Formula  System  Method  Remark  lg of the uptake rate on surface-oxidised Cu relative to that on SiO$_{2}$, at 150 °C  lg of the uptake rate on surface-oxidised Cu relative to that on SiO$_{2}$, at 250 °C  lg of the uptake rate on surface-oxidised Cu relative to that on SiO$_{2}$, at 350 °C
OH-terminated Cu$_{2}$O(100) (5.6 bridging groups per nm², a model for native Cu oxide) relative to OH-terminated amorphous SiO$_{2}$ (4.1 groups per nm²)  initial uptake of Mo(CO)6 with no inhibitor, precursor at 10 Pa  transition-state theory on rev-vdW-DF2//r2SCAN+rVV10 (no better than guessing on published processes)  this method missed its lab check on sticking probabilities; first steps on ideal surfaces, not a film's selectivity; one patch of a glass that a learned potential made; the slab has a lower form; this approach missed its lab check on selectivity  -2.3  -1.9  -1.7